Calculated properties

compound	symmetry	system	theory	result
Nb2Co2GaSb	I-42d	-	HSE06	theoretical direct band gap 1.261 eV
Sn2CdPb5Te8	Cm	-	LDA	theoretical direct band gap 0.732 eV
SnLi8SiO8	Amm2	-	HSE06	theoretical direct band gap 5.302 eV
Mg6S3Se2Te	R3m	-	HSE06	theoretical direct band gap 2.238 eV
C6Cl2N2S4	P21/c	at 6 GPa	DD-r2SCANH	theoretical direct band gap 1.216 eV
LiRbGeF6	P312	-	PBEsol	theoretical direct band gap 6.250 eV
TiAgLaO4	P4/nmm	-	B1WC	theoretical direct band gap 3.005 eV
CdPb3S2Se2	R3m	-	r2SCAN+rVV10	theoretical direct band gap 0.828 eV
Pb2SnTiO6	P4/mmm	-	QSGW	theoretical direct band gap 3.735 eV; median optical excitation energy 7.980 eV
Al5NPAs3	R3m	under 1.5 GPa pressure	mBJ	theoretical direct band gap 0.640 eV
CaO2 (calcium peroxide)	I4/mmm	under 4 GPa pressure	DD-RSH-CAM	theoretical direct band gap 7.071 eV
NiRbCsH4	I-4m2	-	mTASK	theoretical direct band gap 3.165 eV